DFT results

compound; case; method; remark; result
the reaction Ir(CH2CCH2)(CO)3* → Ir(CO)3* + CH2CCH2* on Ir(111) precovered with 6.2 CH3C per nm²; 1.61 nm² cell; harmonic transition-state theory on r2SCAN+rVV10//rev-vdW-DF2; "the same calculation in rev-vdW-DF2 missed its lab check on clean surfaces' barriers; an adsorbed state may be short-lived"; "log10 of the forward rate constant in s⁻¹ (200 °C) 9.4; log10 of the forward rate constant in s⁻¹ (300 °C) 10.0; log10 of the forward rate constant in s⁻¹ (400 °C) 10.4"
the reaction Al(C2H5)2(EtCp)* → Al(C2H5)2* + (EtCp)* on Al/Ru-terminated RuAl(110); -; harmonic transition-state theory on rev-vdW-DF2; "this method missed its lab check on barriers; an adsorbate's ring lies on the surface, and has nearly left its metal"; "log10 of the forward rate constant in s⁻¹ (200 °C) 12.1; log10 of the forward rate constant in s⁻¹ (300 °C) 12.4; log10 of the forward rate constant in s⁻¹ (400 °C) 12.7"
the reaction Rh(CH2CHCH2)(CO)2* + O* → Rh(CH2CHCH)(CO)2* + OH* on Rh(100); -; harmonic transition-state theory on optB88-vdW//rev-vdW-DF2; the same calculation in rev-vdW-DF2 missed its lab check on barriers; "log10 of the forward rate constant in s⁻¹ (200 °C, per site at unit coverages) 4.3; log10 of the forward rate constant in s⁻¹ (300 °C, per site at unit coverages) 5.8; log10 of the forward rate constant in s⁻¹ (400 °C, per site at unit coverages) 6.8; log10 of the backward rate constant in s⁻¹ (300 °C, per site at unit coverages) 3.0"
reaction Al(iPr-amd)(C2H5)2* → Al(iPr-amd)(C2H5)* + C2H5* on Al/Cu-terminated η2-CuAl(001) (axes b < c < a); iPr-amd: N,N'-diisopropylacetamidinate; harmonic transition-state theory on RPBE//rev-vdW-DF2; "the barrier may be too low, as DFT didn't follow the whole path; the reactant is unbound in this method, so this means little"; "log10 of the forward rate constant in s⁻¹ (200 °C) 13.0; log10 of the forward rate constant in s⁻¹ (300 °C) 13.1; log10 of the forward rate constant in s⁻¹ (400 °C) 13.1"